InIBr2 (C2/m)
functional: r²SCAN+rVV10
average electron effective mass: 1.10 m0

monoclinic Tl₃Ba₂PaO₆ (thallium barium protactinium oxide) (C2/m, no. 12)
functional: r2SCAN meta-GGA
average electron effective mass: 0.64 m0

monoclinic Sr₂OBrCl (C2/m, no. 12)
functional: r²SCAN+rVV10
average electron effective mass: 0.69 m0

rhombohedral CaBi₂S₄ (calcium bismuth sulfide) (R-3m, no. 166)
functional: r²SCAN+rVV10
average electron effective mass: 0.33 m0

triclinic CsAsBrF₃ (P-1, no. 2)
functional: r2SCAN meta-GGA
average electron effective mass: 4.80 m0

rhombohedral CsCo₂InCl₈ (cesium cobalt indium chloride) (R-3, no. 148)
functional: r²SCAN+U+rVV10
average electron effective mass: 3.30 m0

monoclinic BiCoSnO₅ (bismuth cobalt tin oxide) (C2/c, no. 15)
functional: r²SCAN+U
average electron effective mass: 8.60 m0

C8H12O4 (P-1)
functional: r²SCAN+rVV10
average electron effective mass: 5.60 m0

rhombohedral La₂YbSnO₆ (lanthanum ytterbium tin oxide) (R-3, no. 148)
functional: r2SCAN meta-GGA
average electron effective mass: 0.51 m0

tetragonal Li₂HgInF₈ (lithium mercury indium fluoride) (I-4m2, no. 119)
functional: r2SCAN meta-GGA
average electron effective mass: 7.80 m0

trigonal KNaOsCl₆ (potassium sodium osmium chloride) (P312, no. 149)
functional: r²SCAN+rVV10
average electron effective mass: 15.00 m0

monoclinic Cu₂ZnSiTe₃S (Cm, no. 8)
functional: r2SCAN meta-GGA
average electron effective mass: 0.27 m0